Simulation summary

CoNbHf<sub>2</sub> (No. 123) by r²SCAN → Co spin moment magnitude (with SOC) 1.37 μ_B, net μ<sub>spin</sub> (SOC) 0.84 μB per formula unit
MnSb4 (C2/m) by r2SCAN+rVV10 → Mn spin moment magnitude (with SOC) 3.82 μ_B
Pt<sub>9</sub>IrMn<sub>2</sub> (No. 123) by r²SCAN → Mn spin moment magnitude (with SOC) 4.10 μ_B, Ir spin moment magnitude (with SOC) 0.56 μ_B
MoNi2Pt9 (P4/mmm) by r²SCAN → Mo spin moment magnitude (with SOC) 0.47 μ_B, Ni spin moment magnitude (with SOC) 1.15 μ_B, net μ<sub>spin</sub> (SOC) 4.29 μB per formula unit
Pu<sub>2</sub>ClF<sub>4</sub> (No. 166) by r2SCAN+U → Pu spin moment magnitude (with SOC) 4.68 μ_B, net μ<sub>spin</sub> (SOC) 10.71 μB per formula unit
filled skutterudite Fe<sub>4</sub>NpP<sub>12</sub> by r²SCAN → Np spin moment magnitude (with SOC) 3.01 μ_B, net μ<sub>spin</sub> (SOC) 2.88 μB per formula unit
U2Ni12P7 (P-6) by r²SCAN → U spin moment magnitude (with SOC) 1.86 μ_B
Al<sub>2</sub>Ir<sub>2</sub>CoFeV<sub>2</sub> (No. 115) by r²SCAN → V spin moment magnitude (with SOC) 0.50 μ_B, Fe spin moment magnitude (with SOC) 2.33 μ_B, Co spin moment magnitude (with SOC) 1.62 μ_B, net μ<sub>spin</sub> (SOC) 0.34 μB per formula unit
V2MnIr (F-43m) by r²SCAN → Mn spin moment magnitude (with SOC) 3.48 μ_B, net μ<sub>spin</sub> (SOC) 1.99 μB per formula unit
LiPuF6 (R-3) by r²SCAN → Pu spin moment magnitude (with SOC) 2.49 μ_B, net μ<sub>spin</sub> (SOC) 2.84 μB per formula unit
PuCdBiO<sub>6</sub> (No. 163) by r2SCAN+U → Pu spin moment magnitude (with SOC) 1.17 μ_B
Cs2Ce2HfSe6 (C2/m) by r2SCAN+rVV10 → Ce spin moment magnitude (with SOC) 1.00 μ_B
Na2CeSnBr8 (P2/m) by r2SCAN+rVV10 → Ce spin moment magnitude (with SOC) 0.67 μ_B, net μ<sub>spin</sub> (SOC) 0.43 μB per formula unit
Rb<sub>5</sub>Te<sub>2</sub>Cl<sub>2</sub> (No. 64) by r2SCAN+rVV10 → Te spin moment magnitude (with SOC) 0.32 μ_B, net μ<sub>spin</sub> (SOC) 0.97 μB per formula unit
Pt<sub>6</sub>MnGe (No. 123) by r²SCAN → Mn spin moment magnitude (with SOC) 4.16 μ_B
PaMnCd<sub>2</sub>O<sub>6</sub> (No. 2) by r2SCAN+U → Mn spin moment magnitude (with SOC) 3.38 μ_B